First-principles data

compound	system	theory	remark	nuclear quadrupole coupling constant C_Q of ¹⁷O [MHz]
amorphous InGaZnO4	O atom (bonded to 2 Ga and 1 Zn; 3.03 Å from the defect) at an O vacancy holding one H (charge +1; as H on metal; the missing O was bonded to 1 Ga and 3 Zn; nearest metals Zn at 1.8 Å, Zn at 1.9 Å, Zn at 2.6 Å, Ga at 3.0 Å and In at 3.4 Å)	HSE06 on r²SCAN geometries	such values missed their lab check; a learned potential made the glass; the sign means little, as η is near 1	4.67